1. Gd-doped polar orthorhombic ZrO2 (Pca2₁) with Gd on 6.25% of cation sites and charge-compensating vacancies on 1.56% of O sites, (001) film at +2% biaxial strain, one quasi-random Zr30Gd2O63 cell: LDA (remark: not checked against measurements) a-axis lattice constant 5.320 Å, lattice constant b 5.143 Å, unit-cell dimension along the c axis 5.004 Å
2. antiperovskite InTi3C in Pm-3m: r2SCAN cell parameter a 4.232 Å; vs experiment: a = 4.207 Å (perovskite, carbon content approximate)
3. polar orthorhombic (Pca21) HfO2 with C on 6.25% of the cation sites, stress-free, one quasi-random Hf30C2O64 cell: r2SCAN+rVV10 (remark: not checked against measurements) a-axis lattice constant 5.225 Å, lattice constant b 5.029 Å, unit-cell dimension along the c axis 5.045 Å
4. La/Al co-doped SrTiO3 perovskite (1 La replacing Sr and 1 Al replacing Ti per 4 f.u.), lowest arrangement found, (001) film at +1% biaxial strain, space group P1, pseudocubic axes a ≤ b: r2SCAN+rVV10 (remark: not checked against measurements; for one orientation of the dopants) a-axis lattice constant 3.904 Å, lattice parameter b 3.904 Å, length of lattice vector c 3.847 Å, V/Z 58.62 Å^3, average cation–anion–cation bond angle between linked octahedra 170.7 degrees, largest departure of a unit-cell angle from 90° 0.1 degrees